With RPBE ΔSCF on r2SCAN+rVV10 geometries, we obtain for a surface Ru atom (bonded to H, 6 Al and 4 Ru; level with the adsorbate-free surface's top heavy atom; one of 4 alike) beside reacted Si2H6 (split into 2 × SiH (on Ru) and 4 × H (on Ru)) on clean RuAl(110) slab (coverage 1.00 per nm²) (remark: its lab check passed, but had no case like this; other products may be lower) a core-level Ru 3d5/2 binding-energy shift (relative to the substrate's own line) of -0.04 eV.